DFT results

Crystal & Case & Theory & Remark & Result \\
\hline
amorphous In-Ga-Zn-O (In:Ga:Zn = 4:1:1) & O atom (bonded to 3 In; 3.06 Å from the defect) at an O vacancy holding one H (charge -1; as H on metal; the missing O was bonded to 3 In and 1 Zn; nearest metals Zn at 1.6 Å, In at 2.1 Å, In at 2.2 Å, In at 3.6 Å and In at 3.7 Å) & HSE06 on r2SCAN geometries & such values missed their lab check; a learned potential made the glass; it may ionize in a larger cell; metals trap two of the electrons, and in HSE06 such forms are almost never as stable as charge +1; includes a lasting rearrangement of the glass & ¹⁷O NMR quadrupolar coupling parameter C_Q 5.35 MHz \\
amorphous In-Ga-Zn oxide (In:Ga:Zn = 1:1:4) & O atom (bonded to 1 Ga and 3 Zn; 3.08 Å from the defect) at an O vacancy holding one H (charge +1; as H on metal; the missing O was bonded to 1 Ga and 2 Zn; nearest metals Ga at 1.7 Å, Zn at 1.9 Å, Zn at 2.9 Å, Ga at 3.4 Å and Zn at 3.4 Å) & r2SCAN meta-GGA & such values missed their lab check; a learned potential made the glass & ¹⁷O NMR quadrupolar coupling parameter C_Q -3.00 MHz; η$_{Q}$ 0.63 \\
a-InGaZnO$_{4}$ at a low density of 5.53 g/cm³ & O atom (bonded to 2 In and 2 Ga; 3.76 Å from the defect) at an O vacancy (charge +2; the missing O was bonded to 2 In, 1 Ga and 1 Zn; nearest metals Zn at 2.2 Å, In at 2.5 Å, In at 2.6 Å, Ga at 3.0 Å and Ga at 3.3 Å) & LAK on r2SCAN geometries & such values missed their lab check; a learned potential made the glass; includes a lasting rearrangement of the glass & ¹⁷O NMR quadrupolar coupling parameter C_Q -2.42 MHz \\
a-In-Zn-O (cation ratio In:Zn = 1:3) & O atom (bonded to 2 In and 2 Zn; 3.63 Å from the defect) at interstitial H (charge -1; as a hydroxyl; nearest metals Zn at 2.2 Å, Zn at 2.4 Å, Zn at 2.4 Å, Zn at 2.4 Å and Zn at 2.4 Å) & HSE06 on r2SCAN geometries & such values missed their lab check; a learned potential made the glass; it may ionize in a larger cell; metals trap two of the electrons, and in HSE06 such forms are almost never as stable as charge +1 & ¹⁷O NMR quadrupolar coupling parameter C_Q -1.60 MHz \\
a-In-Zn-O (cation ratio In:Zn = 5:1) & O atom (bonded to 3 In at 2.03 to 2.07 Å), pristine structure from quench run 2 & LAK on r2SCAN geometries & such values missed their lab check; a learned potential made the glass & ¹⁷O NMR quadrupolar coupling parameter C_Q 4.97 MHz \\
amorphous In-Ga-Zn oxide (In:Ga:Zn = 3:1:2) & O atom (bonded to 1 In, 2 Ga and 1 Zn at 1.87 to 2.63 Å), defect-free, quenched sample 4 & HSE06 on r2SCAN geometries & such values missed their lab check; a learned potential made the glass & ¹⁷O NMR quadrupolar coupling parameter C_Q 4.40 MHz \\
amorphous In-Ga-Zn-O (In:Ga:Zn = 1:1:2) & O atom (bonded to 3 In; 3.86 Å from the defect) at interstitial H (charge +1; as a hydroxyl; nearest metals Zn at 2.3 Å, In at 2.5 Å, Zn at 2.6 Å, In at 2.7 Å and Zn at 3.2 Å) & r2SCAN meta-GGA & such values missed their lab check; a learned potential made the glass & ¹⁷O NMR quadrupolar coupling parameter C_Q 5.38 MHz; η$_{Q}$ 0.21 \\
amorphous In-Ga-Zn oxide (In:Ga:Zn = 2:1:1) & O atom (bonded to 2 In and 1 Zn; 3.47 Å from the defect) at an O vacancy holding one H (charge -1; as H on metal; the missing O was bonded to 1 In, 1 Ga and 2 Zn; nearest metals In at 1.8 Å, Zn at 2.0 Å, Zn at 2.3 Å, Ga at 2.7 Å and Ga at 3.5 Å) & HSE06 on r2SCAN geometries & such values missed their lab check; a learned potential made the glass; it may ionize in a larger cell; metals trap two of the electrons, and in HSE06 such forms are almost never as stable as charge +1 & ¹⁷O NMR quadrupolar coupling parameter C_Q 4.70 MHz \\
amorphous In-Ga-Zn-O (In:Ga:Zn = 1:3:2) & O atom (bonded to 2 Ga and 1 Zn; 2.78 Å from the defect) at an O vacancy (charge 0; the missing O was bonded to 3 Ga; nearest metals Ga at 1.4 Å, Ga at 1.6 Å, Ga at 3.3 Å, Zn at 3.3 Å and Zn at 3.3 Å) & HSE06 on r2SCAN geometries & such values missed their lab check; a learned potential made the glass; the sign means little, as η is near 1 & ¹⁷O NMR quadrupolar coupling parameter C_Q 4.90 MHz \\
amorphous Ga2O3 & O atom (bonded to 3 Ga; 2.40 Å from the defect) at interstitial H (charge -1; as a hydroxyl; nearest metals Ga at 2.4 Å, Ga at 2.4 Å, Ga at 2.5 Å, Ga at 2.8 Å and Ga at 3.2 Å) & LAK on r2SCAN geometries & such values missed their lab check; a learned potential made the glass; metals trap two of the electrons, and in HSE06 such forms are almost never as stable as charge +1; includes a lasting rearrangement of the glass & ¹⁷O NMR quadrupolar coupling parameter C_Q 4.60 MHz \\
a-Ga-Zn-O (cation ratio Ga:Zn = 5:1) & O atom (bonded to 3 Ga; 3.62 Å from the defect) at an O vacancy holding one H (charge +1; as H on metal; the missing O was bonded to 3 Ga; nearest metals Ga at 1.8 Å, Ga at 2.0 Å, Ga at 2.0 Å, Zn at 3.2 Å and Ga at 3.4 Å) & r2SCAN meta-GGA & such values missed their lab check; a learned potential made the glass; includes a lasting rearrangement of the glass & ¹⁷O NMR quadrupolar coupling parameter C_Q 4.12 MHz; η$_{Q}$ 0.63 \\
In$_{2}$O$_{3}$ (amorphous) & O atom (bonded to 3 In at 2.06 to 2.11 Å), pristine structure from quench run 4 & r2SCAN meta-GGA & such values missed their lab check; a learned potential made the glass & ¹⁷O NMR quadrupolar coupling parameter C_Q 6.11 MHz; η$_{Q}$ 0.30 \\
amorphous In-Ga-Zn oxide (In:Ga:Zn = 2:2:1) & O atom (bonded to 1 In and 2 Ga at 1.88 to 2.18 Å), defect-free, quenched sample 2 & LAK on r2SCAN geometries & such values missed their lab check; a learned potential made the glass & ¹⁷O NMR quadrupolar coupling parameter C_Q -4.15 MHz \\
amorphous In-Ga-Zn oxide (In:Ga:Zn = 1:3:6) & O atom (neighbours Ga at 1.85 Å (which has 4 O), Ga at 1.85 Å (4 O), Zn at 2.02 Å (3 O); 3.46 Å from the defect) at an O vacancy (charge 0; the missing O was bonded to 1 Ga and 2 Zn; nearest metals Ga at 1.5 Å, Zn at 1.6 Å, Zn at 2.6 Å, Ga at 2.9 Å and Zn at 3.7 Å) & LAK on r2SCAN geometries & such values missed their lab check; a learned potential made the glass; includes a lasting rearrangement of the glass & ¹⁷O NMR quadrupolar coupling parameter C_Q 4.11 MHz; η$_{Q}$ 0.75 \\
amorphous In-Zn oxide (In:Zn = 1:5) & O atom (bonded to 2 In and 1 Zn; 3.44 Å from the defect) at an O vacancy holding one H (charge -1; as H on metal; the missing O was bonded to 3 In; nearest metals In at 2.1 Å, In at 2.1 Å, In at 2.3 Å, In at 3.5 Å and Zn at 3.5 Å) & r2SCAN meta-GGA & such values missed their lab check; a learned potential made the glass; it may ionize in a larger cell; metals trap two of the electrons, and in HSE06 such forms are almost never as stable as charge +1 & ¹⁷O NMR quadrupolar coupling parameter C_Q 5.30 MHz; η$_{Q}$ 0.42 \\
amorphous In-Ga-Zn-O (In:Ga:Zn = 3:1:1) & O atom (bonded to 2 In and 1 Ga; 2.14 Å from the defect) at interstitial H (charge -1; as a hydroxyl; nearest metals Ga at 2.3 Å, In at 2.5 Å, In at 2.5 Å, In at 2.8 Å and Ga at 2.9 Å) & r2SCAN meta-GGA & such values missed their lab check; a learned potential made the glass; it may ionize in a larger cell; metals trap two of the electrons, and in HSE06 such forms are almost never as stable as charge +1; includes a lasting rearrangement of the glass & ¹⁷O NMR quadrupolar coupling parameter C_Q 5.04 MHz; η$_{Q}$ 0.58 \\